DFT results

compound  system  method  remark  result
a-InGaZnO4 model prepared by cooling at 3 K/ps  Ga atom (neighbours O at 1.84, 1.84 and 2.02 Å; nearest metal Zn at 2.78 Å; 2.04 Å from the defect) with the most spin in its sphere at an O vacancy (charge +1; the missing O was bonded to 1 In, 1 Ga and 2 Zn; nearest metals Zn at 1.9 Å, Ga at 2.0 Å, In at 2.5 Å, Zn at 2.9 Å and Ga at 3.7 Å)  LAK on r²SCAN geometries  a learned potential made the glass; this form is never the stable one in HSE06  s-like net spin within the atom's PAW radius 0.160 electrons; p-projected spin density integrated over the atomic PAW sphere 0.120 electrons; local d spin magnetization in the PAW sphere 0.000 electrons
amorphous gallium-zinc oxide (1:5 Ga:Zn)  Zn atom (neighbours O at 1.92, 1.98, 2.01, 2.22 and 2.41 Å; nearest metal Ga at 2.93 Å; 2.65 Å from the defect) at interstitial H (charge 0; as H on metal; nearest metals Zn at 1.8 Å, Zn at 1.8 Å, Zn at 2.7 Å, Zn at 2.9 Å and Zn at 2.9 Å)  HSE06 on r²SCAN geometries  a learned potential made the glass; this form is never the stable one in HSE06  s-like net spin within the atom's PAW radius -0.002 electrons; p-projected spin density integrated over the atomic PAW sphere -0.003 electrons; local d spin magnetization in the PAW sphere -0.001 electrons
amorphous indium-gallium oxide (1:1 In:Ga)  In atom (neighbours O at 2.05, 2.07, 2.08, 2.21 and 2.23 Å; nearest metal In at 2.94 Å; 4.87 Å from the defect) at an O vacancy holding two H (charge +1; as H2; the missing O was bonded to 1 In and 2 Ga; nearest metals Ga at 1.8 Å, In at 2.1 Å, Ga at 3.0 Å, Ga at 3.0 Å and Ga at 3.2 Å)  DFT-r2SCAN  a learned potential made the glass; it may ionize in a larger cell; this form is never the stable one in HSE06  s-like net spin within the atom's PAW radius 0.006 electrons; p-projected spin density integrated over the atomic PAW sphere 0.002 electrons; local d spin magnetization in the PAW sphere 0.001 electrons
amorphous Ga2O3  O atom (neighbours Ga at 1.84 Å (which has 5 O), Ga at 1.87 Å (5 O), Ga at 1.90 Å (3 O); 3.86 Å from the defect) at an O vacancy holding one H (charge 0; as H on metal; the missing O was bonded to 3 Ga; nearest metals Ga at 1.8 Å, Ga at 2.0 Å, Ga at 2.2 Å, Ga at 3.2 Å and Ga at 3.3 Å)  LAK on r²SCAN geometries  a learned potential made the glass; this form is never the stable one in HSE06  s-like net spin within the atom's PAW radius 0.006 electrons; p-projected spin density integrated over the atomic PAW sphere 0.043 electrons